| compound | space group | case | method | adsorption energy of H by HSE06+D4 [eV] |
|---|---|---|---|---|
| Ca5Ni9As7 | P-6 | (10-10) surface | the study of adsorption in HSE06+D4 (starting from r2SCAN's structures) | -0.63 |